DFT results

Task: estimate the PBEsol result for epsilon-Co3N ((11-20)-plane biaxial strain: -1%) (remark: doubtful).
Answer: net magnetic moment μ 0.6 μB per atom

Task: estimate the r2SCAN result for MnBeSe2 [I-42d] (keeping the MgBeSe2 lattice).
Answer: net magnetic moment μ 1.2 μB per atom

Task: estimate the r2SCAN result for murdochite-type Mg6MnO8.
Answer: net magnetic moment μ 0.2 μB per atom

Task: estimate the BEEF-vdW result for NaHoO2 [R-3m].
Answer: net magnetic moment μ 1.0 μB per atom

Q: What does PBEsol+SOC give for Ir3Ga [Fm-3m]?
A: The net magnetic moment μ is 0.0 μB per atom.

Task: estimate the PBEsol result for Sb4MnSe8 [R-3m] (keeping the Ti4MnSe8 lattice).
Answer: net magnetic moment μ 0.3 μB per atom

Task: estimate the TASK result for Mg2FeCu3 [R-3m] (remark: not the ground state).
Answer: net magnetic moment μ 0.5 μB per atom

Q: What does PBEsol+SOC give for SmInTeSe [R3m]?
A: The net magnetic moment μ is 1.4 μB per atom.

Q: What does PBE+U give for KAgMnF4 [P4/mmm]?
A: The net magnetic moment μ is 0.0 μB per atom.

Q: What does HSEsol give for infinite-layer LaNiO2?
A: The net magnetic moment μ is 0.2 μB per atom.

Q: What does LDA give for Sr2CoPd3Al4 [P-4m2]?
A: The net magnetic moment μ is 0.0 μB per atom.

Q: What does LDA give for MnPd3 [P63/mmc]?
A: The net magnetic moment μ is 1.2 μB per atom.

Q: What does HISS give for MgCu2-type ZrFe2 (keeping the NpFe2 lattice)?
A: The net magnetic moment μ is 1.2 μB per atom.
Measurements on unstrained ZrFe2 (cubic Laves, Fd-3m) find a saturation moment per atom of 1.04 μB (polycrystal, 4.2 K, saturation magnetization).

Task: estimate the HSE06 result for CoNiAgCu [Pmm2] (under uniaxial strain of +0.5% in the [001] direction).
Answer: net magnetic moment μ 0.7 μB per atom

Q: What does HISS give for HgCoC4N4Se4 [I-4] (biaxially strained by +1.6% in the (001) plane, cell otherwise fixed)?
A: The net magnetic moment μ is 0.2 μB per atom.

Q: What does WC give for CoNi2Al [P4/mmm] (on the lattice of CoNi2Ga)?
A: The net magnetic moment μ is 0.4 μB per atom.

Q: What does N12 give for K2SrMnV2O8 [P-3m1]?
A: The net magnetic moment μ is 0.4 μB per atom.

Task: estimate the r2SCAN result for TiVO4 [I-4m2] (on the lattice of TiNbO4).
Answer: net magnetic moment μ 0.2 μB per atom

Q: What does PBEsol+SOC give for LiCrS2 [P-3m1] (remark: not the ground state)?
A: The net magnetic moment μ is 0.7 μB per atom.

Task: estimate the r2SCANh result for SrCuF4 [I4/mcm].
Answer: net magnetic moment μ 0.2 μB per atom

Task: estimate the LAK result for MoIr3Co2 [P-6m2].
Answer: net magnetic moment μ 0.8 μB per atom

Q: What does LDA give for ErSeBr [Pmmn] (remark: not the ground state)?
A: The net magnetic moment μ is 1.0 μB per atom.

Q: What does PBEsol+SOC give for VMoO5 [P4/n]?
A: The net magnetic moment μ is 0.1 μB per atom.

Task: estimate the PBEsol+SOC result for RbCrSe2 [C2/c].
Answer: net magnetic moment μ 0.0 μB per atom

Q: What does r2SCAN give for Rb3ErV2O8 [P-3m1] (+2.4% biaxial strain in the (11-20) plane, other dimensions held) (remark: not the ground state)?
A: The net magnetic moment μ is 0.2 μB per atom.

Q: What does PBEsol give for RhCo3Ag [R3m]?
A: The net magnetic moment μ is 1.1 μB per atom.

Q: What does HSE06 give for Cs2NiRhS4 [P2/c]?
A: The net magnetic moment μ is 0.1 μB per atom.

Task: estimate the HSE06 result for Co3Pd5 [P4/mmm] (+1.5% biaxial strain in the (001) plane).
Answer: net magnetic moment μ 1.0 μB per atom

Q: What does r2SCAN give for CrPd3 [I4/mmm] (under 7.5 GPa pressure)?
A: The net magnetic moment μ is 0.8 μB per atom.

Q: What does r2SCAN-L give for Rh5Fe [P4/mmm] (remark: not the ground state)?
A: The net magnetic moment μ is 0.5 μB per atom.

Task: estimate the r2SCAN+SOC result for γ-Na2UF6.
Answer: net magnetic moment μ 0.2 μB per atom

Q: What does CAM-B3LYP give for CrAsS4 [C2/m] (started as C2)?
A: The net magnetic moment μ is 0.5 μB per atom.